At the PBE level, Al_{i}^0 in Al2GaInO6 (R3) (40-atom supercell, elemental reference states) shows a formation energy of 3.19 eV.
At the PBEsol level, Al_{Mg}^0 in Al2Mg (I4/mmm) (27-atom supercell, Mg-rich conditions) (remark: doubtful: it includes the strain energy of another functional's geometry) shows a formation energy of -0.07 eV.
At the PBE level, F_{i}^0 in LiMgN (Imm2) (in-plane strain: -2.4% biaxial, plane: (110), cell size: 24 atoms, μ_i = μ_i(pure element)) shows a formation energy of -1.48 eV.
According to PBE, V_{Ge}^0 in Co4GeSi3 (R3) (32-atom supercell, elemental reference states) (remark: doubtful: it includes the strain energy of another functional's geometry) has a formation energy of 1.42 eV.
According to PBEsol, V_{As}^0 (site 2 of 3) in Al4In4As3Sb5 (Cm) (48-atom supercell, elemental reference states) has a formation energy of 3.30 eV.
According to PBEsol, a neutral Pb vacancy in Pb2TiNbO6 (P4/mmm) (30-atom cell, from the pure elements) has a formation energy of -0.72 eV.
At the PET-OMAD-S (machine-learned potential) level, a neutral Ti vacancy in TiN (I4/mmm) (under +0.75% of biaxial strain in the (001) plane, 54-atom cell, Ti-rich) shows a formation energy of 3.49 eV.
According to SevenNet-0 (machine-learned potential), V_{Co}^0 in CsCl-type cobalt aluminide (32-atom supercell, Al-rich conditions) has a formation energy of -0.15 eV.
At the r2SCAN+D4 level, a neutral In vacancy (site 2 of 2) in In4AlGaAs6 (Cm) (36-atom cell, from the pure elements) (remark: doubtful: it includes the strain energy of another functional's geometry) shows a formation energy of 4.11 eV.
At the PBE level, a neutral Hf vacancy in HfTiO4 (P21) (24-atom cell, from the pure elements) (remark: doubtful: it includes the strain energy of another functional's geometry) shows a formation energy of 15.90 eV.
At the PBEsol level, Li_{i}^0 in AlGa2N3 (P6_3mc) (48-atom supercell, elemental reference states) shows a formation energy of 2.52 eV.
At the r2SCAN+rVV10 level, V_{Sb}^0 (site 2 of 4) in AlIn5Sb6 (Pmm2) (24-atom supercell, elemental reference states) (remark: doubtful: it includes the strain energy of another functional's geometry) shows a formation energy of 3.04 eV.
According to PBE, V_{Si}^0 (site 3 of 3) in Sn2Si3C5 (R3m) (30-atom supercell, elemental reference states) (remark: doubtful: it includes the strain energy of another functional's geometry) has a formation energy of 6.70 eV.
At the PBEsol level, O_{i}^0 in InScN2 (P3m1) (36-atom supercell, elemental reference states) shows a formation energy of 0.37 eV.
At the PBE level, a neutral Ga-on-P antisite (site 2 of 6) in Ga5AlP6 (P3m1) (36-atom cell, from the pure elements) shows a formation energy of 2.43 eV.
At the r2SCAN level, Ge_{i}^0 in Ge3Si (P3m1) (32-atom supercell, Ge-rich conditions) (remark: doubtful: the cell, or its vacuum, may be too small for this result) shows a formation energy of 3.76 eV.
According to PET-OMAD-S (machine-learned potential), V_{Nb}^0 in NbZrHfN3 (I4mm) (30-atom supercell, elemental reference states) has a formation energy of 0.50 eV.
According to PBEsol, V_{Zr}^0 in TiZrN2 (P4/mmm) (32-atom supercell, elemental reference states) has a formation energy of 4.15 eV.
At the PBEsol level, V_{Nb}^0 (site 1 of 3) in Nb3TaN4 (Pmm2) (32-atom supercell, elemental reference states) shows a formation energy of 3.81 eV.
At the PET-OMAD-S (machine-learned potential) level, a neutral Al vacancy in LiRhAl2 (Fm-3m) (32-atom cell, from the pure elements) shows a formation energy of 2.16 eV.
At the LDA level, a neutral Te vacancy (next to 6 Ge) in Ge2SbGaTe5 (P3m1) (36-atom cell, from the pure elements) (remark: doubtful: it includes the strain energy of another functional's geometry) shows a formation energy of 1.59 eV.
According to LDA, Al_{As}^0 (site 4 of 4) in Al5In2As7 (I-4m2) (28-atom supercell, elemental reference states) (remark: doubtful: it includes the strain energy of another functional's geometry) has a formation energy of 3.47 eV.
At the PET-OMat-S (machine-learned potential) level, As_{In}^0 (site 5 of 5) in GaIn5PAs5 (P3m1) (36-atom supercell, elemental reference states) shows a formation energy of 1.42 eV.
According to RPBE, a neutral Li vacancy in zabuyelite (Li2CO3) (C2/c) (36-atom cell, from the pure elements) (remark: doubtful: it includes the strain energy of another functional's geometry) has a formation energy of 4.49 eV.
At the PBEsol level, Ge_{Sn}^0 in Sn2GeSiO8 (C2) (24-atom supercell, elemental reference states) (remark: doubtful) shows a formation energy of -0.89 eV.
At the PBE level, V_{Hf}^0 in SnHfZn2O6 (R3) (40-atom supercell, elemental reference states) shows a formation energy of 15.52 eV.
At the PBEsol level, V_{Zn}^0 in ZnMg3O4 (Cmmm) (32-atom supercell, elemental reference states) shows a formation energy of 5.32 eV.
At the MACE-MPA-0 (machine-learned potential) level, V_{O}^0 (site 3 of 4) in Zr2PbBaO6 (Amm2) (30-atom supercell, elemental reference states) shows a formation energy of 5.12 eV.
At the PBEsol+D3 level, a neutral Cd vacancy (site 4 of 4) in Cd4ZnTe5 (Cm) (30-atom cell, from the pure elements) (remark: doubtful: it includes the strain energy of another functional's geometry) shows a formation energy of 2.48 eV.
According to LAK, S_{Se}^0 in ReHfS2Se2 (P-6m2) (24-atom supercell, elemental reference states) (remark: doubtful: it includes the strain energy of another functional's geometry) has a formation energy of -0.83 eV.
According to r2SCAN+rVV10, H_{i}^0 in orthorhombic perovskite potassium niobate (30-atom supercell, elemental reference states) (remark: doubtful: it includes the strain energy of another functional's geometry) has a formation energy of 0.41 eV.
At the PBE level, V_{Mo}^0 in MoWN2 (P3m1) (in-plane strain: +1% biaxial, plane: (0001), cell size: 36 atoms, μ_i = μ_i(pure element)) shows a formation energy of -2.02 eV.